HSE06 gives the (110) surface of Mg2SSe (I-42d) (12.3 Å film) a surface energy of 0.54 J/m2. r2SCAN predicts that the (110) surface of YScIrZn (F-43m) (4.7 Å film) has a surface energy of 1.11 J/m2. PBEsol predicts that the (110) surface of InNbO4 (C2/m) (11.1 Å film) has a surface energy of 0.68 J/m2. r2SCAN gives the (100) surface of Ti8Si (I4/mmm) (8.6 Å film) a surface energy of 2.08 J/m2. r2SCAN gives a Ba3Ca4(101) slab (I4/mmm) (9.2 Å thin film) a surface energy of 0.43 J/m2. HSE12s gives the (110) surface of Y4Au3Zn (P4/mmm) (10.1 Å film) (remark: doubtful: it includes the strain energy of another functional's geometry) a surface energy of 1.07 J/m2. PBEsol gives a Fe2TlS2(100) slab (I4/mmm) (3.6 Å thin film) a surface energy of 0.93 J/m2. HSE06 gives a high-pressure UO3(100) slab (10.4 Å thin film) a surface energy of 0.56 J/m2.